Computed values

crystal	space group	case	functional	remark	result
TaNbN	P31m	neutral vacancy on the N sublattice (V_N) (site 2 of 2), 27-atom cell	TPSS	-	density of states within about 0.4 eV of the Fermi level 0.460 states/eV per atom
TaMoS3Se	P3m1	neutral vacancy on the Mo sublattice (V_Mo), 24-atom cell	optB88-vdW	-	density of states within about 0.4 eV of the Fermi level 0.540 states/eV per atom
TaW2N3	Amm2	C dopant on a N site (C_N) (next to 6 W), under -1.5% of biaxial strain in the (100) plane ({0001} on the underlying hexagonal axes), 16.7% C	PBEsol	-	density of states within about 0.4 eV of the Fermi level 0.336 states/eV per atom
Fe6CoPt	P4/mmm	-	PBEsol	-	density of states within about 0.4 eV of the Fermi level 0.783 states/eV per atom; spin polarisation near the Fermi level -34.37 %; largest spin moment on one atom 2.697 μB
L11 PtCu	R-3m	neutral Pt vacancy, 32-atom cell	optB88-vdW	-	density of states within about 0.4 eV of the Fermi level 0.545 states/eV per atom
PbSnTe2	Pmma	In dopant on a Pb site (In_Pb), 12.5% In	PBE	-	density of states within about 0.4 eV of the Fermi level 0.164 states/eV per atom
Hf6O	P-31c	C dopant on an O site (C_O), 1 in 6	r²SCAN+rVV10	-	density of states within about 0.4 eV of the Fermi level 0.522 states/eV per atom
Hf3As2	C2/m	-	PBE	-	density of states within about 0.4 eV of the Fermi level 0.572 states/eV per atom
B2 cobalt monosilicide	-	Ni dopant on a Co site (Ni_Co), 1 in 16	r2SCAN	doubtful: the average over energy may be far from the value at the Fermi level itself, and can even change the other way	density of states within about 0.4 eV of the Fermi level 0.325 states/eV per atom; spin polarisation near the Fermi level -34.19 %
SnGeSi	P3m1	In dopant on a Ge site (In_Ge) (next to 1 Ge and 3 Sn), 1 in 8	PBE+D3(BJ)	-	density of states within about 0.4 eV of the Fermi level 0.116 states/eV per atom
CsCl-type AuZn	-	-	PBEsol	-	density of states within about 0.4 eV of the Fermi level 0.238 states/eV per atom
Ta2Se	P4/nmm	Ti dopant on a Ta site (Ti_Ta) (8-fold site), 1 in 16	PBE+D3(BJ)	-	density of states within about 0.4 eV of the Fermi level 0.500 states/eV per atom
TaNbCN	Pm	O substituting for C (next to 2 Nb and 4 Ta), 25% O	AM05	-	density of states within about 0.4 eV of the Fermi level 0.348 states/eV per atom
NbMoSe4	P-6m2	-	PBE+rVV10L	-	density of states within about 0.4 eV of the Fermi level 0.393 states/eV per atom
ordered In0.8Ga0.2Sb	R3m	neutral Ga interstitial (Ga_i), 30-atom cell	r2SCAN	doubtful	density of states within about 0.4 eV of the Fermi level 0.129 states/eV per atom
ordered W0.5Mo0.5Si2	P-1	-	r2SCAN	-	density of states within about 0.4 eV of the Fermi level 0.096 states/eV per atom